{"compound": "cubic ZrO₂(111) on a PbSe(100) substrate", "method": "r2SCAN+rVV10 with HSE06 band edges", "valence-band edge of ZrO₂ above that of PbSe [eV]": -3.01}
{"compound": "ZnGeP₂(110) deposited on CuAlS₂(110)", "method": "r2SCAN+rVV10", "interfacial work of separation [J/m²]": 1.71, "minimum atom–atom separation across the interface [angstrom]": 2.22, "interface dipole barrier [eV]": -0.02}
{"compound": "Fm-3m Th(100) on Cmcm Ca3VN3(100)", "method": "r2SCAN+rVV10", "closest atomic contact across the interface [angstrom]": 2.29, "potential step due to the interface dipole [eV]": 1.85}
{"compound": "Ag(111)/X2 oxyorthosilicate-structured Y₂SiO₅(001) stack", "method": "r2SCAN+rVV10 with HSE06 band edges", "barrier height ΦBn [eV]": 3.55}
{"compound": "I41/a SrAu2O4(110) on C2/c ZrMo2O8(001)", "method": "r2SCAN+rVV10 with HSE06 band edges", "valence-band edge of SrAu₂O₄ above that of ZrMo₂O₈ [eV]": 1.37, "conduction-band edge of SrAu₂O₄ above that of ZrMo₂O₈ [eV]": 0.17}
{"compound": "Nb₄O₅(100) deposited on AlGaAs₂(100) [zincblende (110)]", "method": "r2SCAN+rVV10", "remark": "this method failed a lab check: work of separation", "interfacial work of separation [J/m²]": 2.52}
{"compound": "largely disordered Ca on a-Al₂O₃, with 4.5 interfacial O atoms per nm²", "method": "r²SCAN", "remark": "a learned potential made the glass; this method failed its lab check", "EWF [eV]": 3.127}
{"compound": "HfSSe/PtTeS heterobilayer", "method": "r2SCAN+rVV10 with HSE06 band edges", "conduction-band edge of HfSSe above that of PtTeS [eV]": 0.428}
{"compound": "SrSi contact to Ga₂AsSb(110)", "method": "r²SCAN", "interface energy E_int [J/m²]": -0.64}
{"compound": "crystalline IrNi on a-HfO₂, with 2 interfacial O atoms per nm²", "method": "r²SCAN", "remark": "a learned potential made the glass; this method failed its lab check", "EWF [eV]": 5.101}
{"compound": "rhombohedral MoS₂(0001) on a MgAl₂O₄(111) substrate", "method": "r2SCAN+rVV10 with HSE06 band edges", "valence-band edge of MoS₂ above that of MgAl₂O₄ [eV]": 0.51, "conduction-band edge of MoS₂ above that of MgAl₂O₄ [eV]": -5.35}
{"compound": "Sm contact to AlSb(001)", "method": "r2SCAN with HSE06 band edges", "remark": "this method failed a lab check: a barrier's change between two contacts on one III–V crystal; this method failed a lab check: a barrier's change between two nitrides or other such compounds on Si or Ge; 4f levels left out", "barrier height ΦBn [eV]": 0.46, "barrier height ΦBp [eV]": 1.11}
{"compound": "InGaAs₂(100) [zincblende (110)] on a GaSb(110) substrate", "method": "r2SCAN+rVV10 with HSE06 band edges", "remark": "not checked against measurements", "valence-band edge of InGaAs₂ above that of GaSb [eV]": -0.52, "conduction-band edge of InGaAs₂ above that of GaSb [eV]": -0.58}
{"compound": "CdGeAs₂(110) deposited on CdSnP₂(110)", "method": "r2SCAN+rVV10", "interfacial work of separation [J/m²]": 1.53, "minimum atom–atom separation across the interface [angstrom]": 2.34, "interface dipole barrier [eV]": -0.08}
{"compound": "P43212 SiO2(001) on Fm-3m LuN(100)", "method": "r2SCAN+rVV10 with HSE06 band edges", "valence-band edge of SiO₂ above that of LuN [eV]": -4.53, "conduction-band edge of SiO₂ above that of LuN [eV]": 2.00}
{"compound": "CdSiAs₂(110) on an InGaP₂(112) [zincblende (110)] substrate, coincidence cell 3", "method": "r2SCAN+rVV10", "remark": "not checked against measurements", "valence-band edge of CdSiAs₂ above that of InGaP₂ [eV]": 0.16, "conduction-band edge of CdSiAs₂ above that of InGaP₂ [eV]": -0.11}
{"compound": "Mg(0001)/TiSi₂(001) (C54 type) stack", "method": "r2SCAN+rVV10", "remark": "this method failed its lab check", "interfacial work of separation [J/m²]": 1.69, "interfacial work of adhesion (bounded above by 2γ of the metal) [J/m²]": 1.33, "contact angle (CA) [deg]": 0}
{"compound": "V on a-SiO₂", "method": "r²SCAN", "remark": "a learned potential made the glass", "EWF [eV]": 3.928, "electrode work function (WF) after interface cleavage [eV]": 3.874, "W_sep (unrelaxed) [J/m²]": 2.863}
{"compound": "In0.375Ga0.625As/In0.0625Al0.9375As0.4375P0.5625 on GaAs(001)", "method": "HSE06 + SOC", "conduction-band edge of In₀.₀₆₂₅Al₀.₉₃₇₅As₀.₄₃₇₅P₀.₅₆₂₅ above that of In₀.₃₇₅Ga₀.₆₂₅As [eV]": 0.244, "valence-band edge of In₀.₃₇₅Ga₀.₆₂₅As above that of In₀.₀₆₂₅Al₀.₉₃₇₅As₀.₄₃₇₅P₀.₅₆₂₅ [eV]": 0.864, "theoretical energy gap of In₀.₃₇₅Ga₀.₆₂₅As [eV]": 0.823, "theoretical energy gap of In₀.₀₆₂₅Al₀.₉₃₇₅As₀.₄₃₇₅P₀.₅₆₂₅ [eV]": 1.932}
{"compound": "Ir(111)/wurtzite-structured AlN(101̄0) stack", "method": "r2SCAN+rVV10 with HSE06 band edges", "barrier height ΦBn [eV]": 3.47}
{"compound": "LaSF(001) on a Ta₃N₅(001) substrate", "method": "r2SCAN+rVV10 with HSE06 band edges", "valence-band edge of LaSF above that of Ta₃N₅ [eV]": -1.37, "conduction-band edge of LaSF above that of Ta₃N₅ [eV]": -1.25}
{"compound": "substitutional B on the Si site at the PdSi(001)/Si(111) interface", "system": "sheet concentration of 1.3×10¹⁴ atoms/cm²", "method": "r²SCAN", "remark": "an idealized interface; this method failed its lab check", "impurity energy at the interface relative to the Si interior [eV]": -0.48, "interface segregation energy with respect to a bulk-like site in PdSi [eV]": -1.12, "impurity energy in bulk PdSi relative to bulk silicon [eV]": 0.64}
{"compound": "Im-3m Nb(110) on Ia-3d Y3Al5O12(110)", "method": "r2SCAN+rVV10 with HSE06 band edges", "remark": "this method failed a lab check: a barrier's change between two metals on one substrate", "barrier height ΦBn [eV]": 1.78, "barrier height ΦBp [eV]": 4.47}
{"compound": "NbB₂(101̄1) deposited on Cd(0001)", "method": "r2SCAN+rVV10", "interfacial work of separation [J/m²]": 1.41, "closest atomic contact across the interface [angstrom]": 2.50, "ΔΦ (NbB₂ relative to Cd) [eV]": 0.48}